Computed values

At the PBEsol ΔSCF on r2SCAN+rVV10 geometries level, a Pt atom (bonded to 5 C, and to N of the surface) of intact adsorbed Pt(MeCp)Me3 on bare β-Si3N4(0001) (coverage 0.67 per nm²) (remark: not checked against measurements; the surface is metastable, as it has a lower form; partly dissociated, with a bond stretched by over 18%; at best metastable, as a reacted form is lower; less sure for a transition metal in a compound) shows a core-level Pt 4f7/2 binding-energy shift (relative to Pt bonded to 8 C in gaseous Pt(MeCp)Me3) of 0.55 eV.

At the harmonic transition-state theory on rev-vdW-DF2 level, the reaction HCl* → Cl* + H* on Si-terminated NiSi$_2$(111) precovered with 5.2 Cl per nm² (A = 1.15 nm²) (remark: this method missed its lab check on clean surfaces' barriers; any barrier to entering the layer is left out) shows a log₁₀ of the reaction probability per gas-surface collision at 300 °C, without blocking by the layer of -2.0.

At the harmonic transition-state theory on rev-vdW-DF2 level, the reaction HfH(NH2)Cl* → Hf(NH2)Cl* + H* on Hf/N-terminated HfN(100) (remark: this method missed its lab check on barriers) shows a log10 of the rate constant of the forward reaction in s⁻¹ at 200 °C of 5.9, a log10 of the rate constant of the forward reaction in s⁻¹ at 300 °C of 7.2, a log10 of the rate constant of the forward reaction in s⁻¹ at 400 °C of 8.1 and a 300 °C reverse rate constant per site at unit coverages, log10(k/s⁻¹) of 9.8.

At the HSEsol level, a complex of a La dopant on a Zr site and a P dopant on a Si site in zircon-type ZrSiO$_4$ (lowest-energy structure taken separately for each charge) (remark: not checked against measurements) shows a lowest principal value of the elastic dipole tensor for q = -2, E$_F$ = E$_{VBM}$ (positive = expansive) of 28.2 eV, a middle principal elastic dipole moment at charge -2, Fermi level at VBM (sign convention: positive expands the crystal) of 31.8 eV and a P$_1$ in the -2 charge state for E$_F$ = E$_v$ (elastic dipole principal values ordered P$_1$ ≥ P$_2$ ≥ P$_3$, positive for dilatation of the crystal) of 40.4 eV.